DFT results

When Ga4GeAs2Se (I-42m) is calculated with r2SCAN, the volume is 23.2 Å³ per atom.

When ordered Al0.6Ga0.4Sb0.4As0.6 (Cm, No. 8) (+0.5% biaxial strain parallel to (001)) is calculated with r2SCAN (remark: without LO-TO splitting), the highest zone-center phonon is 352 cm⁻¹.

We ran PBEsol on AlAsGaN (P2221, No. 17) (-2% biaxial strain parallel to (010)) and found that its phonon-limited resistivity at 300 K is 50.0 μΩ cm.

When Au3Ni (P4/mmm, No. 123) is calculated with PBEsol, the resistivity times mean free path, ρλ (along c) is 10.07 10⁻¹⁶ Ω m².

We ran Stillinger-Weber (force field) on ordered Cd0.5Hg0.25Zn0.25Se0.75S0.25 (Pmm2, No. 25) (-1.2% biaxial strain parallel to (001)) (remark: without LO-TO splitting) and found that its highest zone-center phonon is 425 cm⁻¹.

When TiO (titanium monoxide) (P-62m, No. 189) (-2.4% biaxial strain parallel to (10-10)) is calculated with HSE06 (remark: without LO-TO splitting), the highest zone-center phonon is 629 cm⁻¹.

We ran r2SCAN+D3(BJ) on AgLuSSe (R-3m, No. 166) (+1.5% biaxial strain parallel to (11-20)) and found that its volume is 22.2 Å³ per atom.

When AsB2P (P-4m2, No. 115) (uniaxially strained by -3.6% along [100]) is calculated with HSE06, the computed band gap is 1.35 eV.

When ordered Sn0.25Si0.75 (Cm, No. 8) ((001) biaxial strain, ε∥ = +3%, ε⊥ = 0) is calculated with SevenNet-0 (machine-learned potential), the energy relative to the unstrained cell is 19.02 meV/atom and the mean in-plane stress, positive in tension is 4.026 GPa.

We ran r2SCAN on ordered Al0.5Ga0.5NbO4 (Cm, No. 8) and found that its volume is 12.1 Å³ per atom.

When Cd2O4Rb2Sr (C2/m, No. 12) is calculated with PBEsol (remark: doubtful), the hole mass (harmonic mean over directions) is 1.432 m_e.

When Mo3NiTa2 (R-3m, No. 166) is calculated with EAM (force field) (remark: doubtful: it relaxed to a cell whose proportions differ from the given one's by over 8%), the elastic constant C44 is 69.42 GPa, the highest zone-centre vibration of the computed cell is 345.2 cm⁻¹, the Poisson's ratio (Hill average) is 0.338, the longitudinal speed of sound in a polycrystal is 4.876 km/s, the transverse speed of sound in a polycrystal is 2.413 km/s and the elastic Debye temperature is 317.4 K.

When CoNi3S4 (P-43m, No. 215) is calculated with PBEsol, the computed band gap is 0.00 eV.

When GaLi3 (Fm-3m, No. 225) is calculated with PET-OMat-S (machine-learned potential), the lowest optical phonon at the zone centre (negative if imaginary) is 198.8 cm⁻¹.

When HfSiTi (P4/nmm, No. 129) is calculated with r2SCAN, the lattice constant a is 3.760 Å, the lattice constant c is 7.260 Å, the density is 8.232 g/cm³, the mean distance to the nearest neighbour is 2.692 Å, the shortest distance from Hf to its first shell of neighbours is 2.753 Å and the longest distance from Hf to its first shell of neighbours is 2.772 Å.

When Ag2CaGeS4 (I222, No. 23) (uniaxially strained by -0.75% along [100]) is calculated with SevenNet-0 (machine-learned potential), the lowest optical phonon at the zone centre (negative if imaginary) is 46.11 cm⁻¹.

We ran PET-MAD-S 1.6 (machine-learned potential) on Al5Cu (I4/mcm, No. 140) (remark: without LO-TO splitting) and found that its highest zone-center phonon is 383 cm⁻¹.

We ran HSE06 on FeZn5 (R32, No. 155) (remark: not the ground state) and found that its magnetic moment is 0.46 μB per atom.

We ran PET-OMAD-S (machine-learned potential) on In3LaPt (I4mm, No. 107) (-2% biaxial strain parallel to (001)) and found that its volume is 23.7 Å³ per atom.

When Cd2HgSTe2 (Imm2, No. 44) is calculated with HSE06, the volume is 31.9 Å³ per atom.

We ran LDA (VWN) on Sc2S (I4/mmm) and found that its computed band gap is 0.00 eV.

When Ta6CN5 (Amm2) is calculated with HSEsol, the density of states within about 0.4 eV of the Fermi level is 0.106 states/eV per atom.

When Au7RhTi4 (C2/m, No. 12) is calculated with PBEsol, the energy of mixing from TiRh2 and TiAu2 in the Cmmm structure is 12.44 meV/atom, the Poisson's ratio (Hill average) is 0.377, the longitudinal speed of sound in a polycrystal is 4.027 km/s, the transverse speed of sound in a polycrystal is 1.790 km/s and the elastic Debye temperature is 237.2 K.

When K2NaO4P (I-4, No. 82) is calculated with RS-DDH, the computed band gap is 8.06 eV.